Computed values

Calculations on the band of the bend of OH bonded to Si and Zn (one mode per cell) at the reacting site before the step Zn-O-H* + HfCl4 → Zn-O-HfCl3* + HCl (earlier: ZnMe2 binds at O-H and loses Me as CH4, then H2O replaces the grafted group's Me with OH, releasing CH4) on α-cristobalite SiO$_{2}$(101) with a single-silanol density of 4.9 nm⁻² (in-plane cell area of 1.6 nm²) with r²SCAN+rVV10 (remark: such values missed their lab check in r2SCAN+rVV10) yield a harmonic frequency of 1010 cm^-1 and an ω$_{harm}$ (D in place of H) of 784 cm^-1.